At the PBEsol level, Ti2SiGe3 (space group C2) shows a D(E) averaged from about 0.2 eV below to about 0.2 eV above EF of 0.359 states/eV per atom.

At the PBEsol level, RhNiAgIr3 (space group Amm2) shows a D(E) averaged from about 0.2 eV below to about 0.2 eV above EF of 1.366 states/eV per atom.

At the WC level, MgY3Rh3Zn2 (space group Amm2) shows a D(E) averaged from about 0.2 eV below to about 0.2 eV above EF of 0.531 states/eV per atom.

At the PBEsol level, BiSb3S3Te3 (space group Imm2) shows a D(E) averaged from about 0.2 eV below to about 0.2 eV above EF of 0.538 states/eV per atom.

According to r2SCAN, Ru3PtAl4 (space group R-3m) (+1.5% biaxial strain in the (0001) plane) (remark: doubtful: the average over energy may be far from the value at the Fermi level itself, and can even change the other way) has a D(E) averaged from about 0.2 eV below to about 0.2 eV above EF of 0.315 states/eV per atom.

According to SOGGA, Hf3FeIr2 (space group P4/mmm) (+1.2% (001) biaxial strain) (remark: doubtful) has a D(E) averaged from about 0.2 eV below to about 0.2 eV above EF of 0.639 states/eV per atom.

According to HSEsol, CoAl2 (space group Fm-3m) has a D(E) averaged from about 0.2 eV below to about 0.2 eV above EF of 0.464 states/eV per atom and a Fermi-surface average of vF of 7.869 10⁵ m/s.

At the optB88-vdW level, Ru7Co (space group Fm-3m) shows a D(E) averaged from about 0.2 eV below to about 0.2 eV above EF of 1.060 states/eV per atom.

According to HSE06, Sc4AuAg2Cd (space group R-3m) (uniaxially strained by +1% along [0001]) has a D(E) averaged from about 0.2 eV below to about 0.2 eV above EF of 0.540 states/eV per atom.

According to PBEsol, Y2NiCu (space group P21/m) has a D(E) averaged from about 0.2 eV below to about 0.2 eV above EF of 0.675 states/eV per atom.

According to r2SCAN, Mo5Al2C3 (space group R-3m) (keeping the Cr5Al2C3 lattice) has a D(E) averaged from about 0.2 eV below to about 0.2 eV above EF of 0.524 states/eV per atom.

According to r2SCAN, Pt3Ni5 (space group R-3m) (under 2.5 GPa) has a D(E) averaged from about 0.2 eV below to about 0.2 eV above EF of 0.895 states/eV per atom, a spin polarisation of the electronic states near the Fermi level of -63.26 % and a largest on-site spin moment of 0.984 μ_B.

At the WC level, Au2In2Sb (space group P3m1) (at 1 GPa) shows a D(E) averaged from about 0.2 eV below to about 0.2 eV above EF of 0.401 states/eV per atom.

According to r2SCAN, Mo3Co3Pt2 (space group Pmm2) has a D(E) averaged from about 0.2 eV below to about 0.2 eV above EF of 0.809 states/eV per atom, a spin polarisation of the electronic states near the Fermi level of -25.44 % and a largest on-site spin moment of 2.046 μ_B.

At the PBEsol level, Fe5Si (space group P-3m1) ((0001) in-plane biaxial strain of +1%, no out-of-plane cell relaxation) shows a D(E) averaged from about 0.2 eV below to about 0.2 eV above EF of 0.771 states/eV per atom, a spin polarisation of the electronic states near the Fermi level of -21.76 %, a largest on-site spin moment of 2.342 μ_B, a MAE per atom (> 0 for easy axis) of -0.011 meV atom⁻¹, a K_MCA (> 0 for an easy axis) of -0.157 MJ/m³ and an orbital magnetic moment μL of the most magnetic species of 0.039 μ_B.

At the LDA level, CoNi2Si4 (space group R-3m) (keeping the PtNi2Si4 lattice) shows a D(E) averaged from about 0.2 eV below to about 0.2 eV above EF of 0.416 states/eV per atom.